Computed values

GW (G0W0 from PBE) predicts that NaLiClBr (R3m) (+3% biaxial strain parallel to (0001)) has a calculated smallest direct gap of 7.024 eV.
DFT (r2SCAN) predicts that BaSrHf2O6 (Pmm2) (+3% biaxial strain in the (100) plane) has a volume of 15 Å³ per atom.